Simulation summary

Crystal & Space group & Case & Functional & Remark & Result \\
\hline
methylated amorphous SiO$_2$ with 2.8 Si-CH$_3$/nm² and 1.4 OH/nm² (model of SiOCH) & - & reaction OH* + EtSH → SEt* + H2O (EtSH = ethanethiol), surface cell area 1.45 nm², p = 10 Pa & transition-state theory on ωB97M-V//r²SCAN+rVV10 & r2SCAN+rVV10 missed its lab check on sticking probabilities; one patch of a glass that a learned potential made; the slab may have a lower form; with estimated vibrations & Arrhenius activation energy of the reaction from the adsorbed state (250 °C) 1.74 eV; log10 of the rate constant of the reaction from the adsorbed state in s⁻¹ (250 °C) -5.3; log10 of the reverse rate constant in s⁻¹ (250 °C) 2.5; log10 of the reaction probability per collision (250 °C) -16.4 \\
the reaction Mo(NH)F5* → Mo(NH)F4* + F* on Mo/N-terminated β-Mo2N(001) & - & - & optB88-vdW//rev-vdW-DF2 & this method puts whole depositions too far uphill & reaction energy (each species adsorbed separately) -2.13 eV \\
free-standing (001) slab of monoclinic (P21/c) HfO$_2$ with 4 cation layers & - & zero adsorbate coverage & one-shot HSE06 on r²SCAN+rVV10 orbitals and geometries & this method missed its lab check; the k-mesh can miss a band edge & ionisation energy (from the bulk band edge, mean of both faces) 8.54 eV \\
bare, unpassivated (001) surface of the C54 polymorph of TiSi$_2$ & - & Cl atom (in Cl2Si2; bonded to Si; one of 2 alike) of reacted Si2Cl6 (split into Cl2Si2 (on Si and Ti), 3 × Cl (on Ti) and Cl (on Si and Ti)), 0.64 nm⁻² coverage & RPBE ΔSCF on r²SCAN+rVV10 geometries & its lab check passed, but had no case like this; the thin slab distorts; the surface is metastable, as it has a lower form; other products may be lower & core-level Cl 2p3/2 binding energy (from the Fermi level, calibrated to one measured line) 198.79 eV \\
the gas-phase silylation SiH2Cl2 + Si2H6 → SiH3SiH2Cl + SiH3Cl & - & - & transition-state theory with Eckart tunneling on CCSD(T)//ωB97X-D3(BJ) & not checked against measurements & log10 of the rate constant in cm³ molecule⁻¹ s⁻¹ (100 °C, high-pressure limit) -49.4; log10 of the rate constant in cm³ molecule⁻¹ s⁻¹ (200 °C, high-pressure limit) -42.0; log10 of the rate constant in cm³ molecule⁻¹ s⁻¹ (300 °C, high-pressure limit) -37.1; log10 of the rate constant in cm³ molecule⁻¹ s⁻¹ (400 °C, high-pressure limit) -33.7 \\
one Na atom on free-standing graphene with a four-atom hole (one C and its three neighbours) & - & where it lands & r²SCAN+rVV10 & - & Bader charge of Na 0.91 e; Hirshfeld moment of Na 0.00 μB; net spin moment 0 μB; shortest Na-C distance 2.67 Å \\
single O$_2$ molecule in an interstitial position in amorphous 1:5 Ga-Zn oxide & - & void-edge site that at charge 0 holds end-on triplet O$_2$, distal O not bonded to a metal, proximal O 2.46 Å from Zn, E$_F$ at the conduction band bottom, measured against gas-phase O$_2$ & HSE06 & a learned potential made the glass; not checked against measurements, and a related check on crystals missed; without dispersion; one site in one model; includes a lasting rearrangement of the glass & formation energy (charge -1) -0.26 eV; formation energy (charge -2) -0.69 eV \\
interstitial N at the Σ11 (113)[1-10] symmetric tilt grain boundary in L12 Al3Sc & - & solute coverage 0.9 atoms/nm² & PBEsol & not checked against measurements & segregation energy from the same sort of site in bulk Al3Sc (negative if bound) (most stable site) -0.56 eV \\
tetragonal copper dialuminide & I4/mcm, no. 140 & Cr replacing Al & PBEsol on r²SCAN geometries & not checked against measurements & solution energy (against bulk Cr and bulk Al) 1.14 eV \\
alpha-aluminum oxide & R$\bar{3}$c, no. 167 & complex formed by F replacing O and a missing Al atom, defect charge of -2 & r2SCAN & - & Bader charge of O (mean over 2 atoms 3.1 Å from the defect's centre) -1.64 e; Bader charge of Al (one atom 3.7 Å from the defect's centre) 2.51 e; Bader charge of Al (one atom 4.2 Å from the defect's centre) 2.51 e; Bader charge of O (mean over 2 atoms 4.4 Å from the defect's centre) -1.64 e; Bader charge of O (one atom 4.6 Å from the defect's centre) -1.64 e; Bader charge of Al (one atom 5.2 Å from the defect's centre) 2.52 e \\
Ti-site co-substituted α-PbO$_2$-type TiO$_2$ (1 Be + 2 Ta, 16-f.u. cell) & - & most favorable arrangement found, P1 symmetry, no external stress & r²SCAN+rVV10 & not checked against measurements; the α-PbO2-type cell is partly reconstructed; the α-PbO2-type cell's phonons weren't tested & shortest lattice constant 4.558 Å; middle lattice constant 4.895 Å; longest lattice constant 5.533 Å; volume per formula unit 30.86 Å³; largest displacement from an ideal site 1.25 Å \\
wurtzite-structure AlN containing 8.33 at.% calcium and 8.33 at.% hafnium relative to total cations & - & cell and ions relaxed to zero stress, one Al$_{40}$Ca$_4$Hf$_4$N$_{48}$ SQS cell, single ferroelectric domain & r2SCAN & the same calculation in r2SCAN+rVV10 missed its lab check & piezoelectric constant d33 8.5 pm/V; piezoelectric constant d31 -3.4 pm/V; piezoelectric constant d15 -3.2 pm/V; piezoelectric constant d33,f of a clamped film (along c) 5.76 pm/V \\